crystal & case & method & remark & mean bond distance of the stretching bonds [Å] \\
\hline
α-cristobalite SiO2(101) with 4.9 single silanols per nm² & band of the Hf-O stretch of OH bonded to Hf (one mode per cell) at the reacting site after the step Hf-O-H* + SiH3(NiPr2) → Hf-O-SiH3* + HNiPr2 (earlier: HfCl4 binds at O-H and loses Cl as HCl, then H2O replaces the grafted group's Cl with OH, releasing HCl (three times)), 1.6 nm² cell & PBEsol & the product may have lower forms & 2.039 \\
H/Si(001)-(2×1) (fully covered apart from the reacting sites) & band of the symmetric Si-H stretch of SiH3 bonded to Si (one mode per cell) at the reacting site after the step Si2H6(g) → SiH3* + SiH3* (at neighbouring atoms of two dimers in one row (bare Si and bare Ge)), lateral cell size 2.4 nm² & PBEsol & the product may have lower forms & 1.500 \\